DFT results

[r²SCAN, harmonic] half-Heusler TiIrSb (F-43m), element: Sb: r2SCAN rms vibrational amplitude of Sb per Cartesian direction at 298 K = 0.062 angstrom
[r²SCAN, harmonic] NaSr3SbO6 (R-3c), element: Sb: r2SCAN rms vibrational amplitude of Sb per Cartesian direction at 298 K = 0.057 angstrom
[r²SCAN, harmonic] Ba2GaSbO6 (Fm-3m, #225), element: Sb: r2SCAN rms vibrational amplitude of Sb per Cartesian direction at 298 K = 0.05 angstrom